First-principles data

## substrate-free film of 6 cation layers cut parallel to (101̄0) from a wurtzite-type ZnO crystal (P63mc), 2×1 cell, bare, 1 Mg_Zn per 34 Å² cell, dopants in the outermost cation layer
r²SCAN+rVV10 results
remark: not checked against measurements
average effective coordination number of Mg: 3.9
mean Mg–ligand bond length: 1.936 Å
average Bader charge on the magnesium atoms: 1.66 e
mean change in the vectors of bonds distant from the dopant sites: 0.00 Å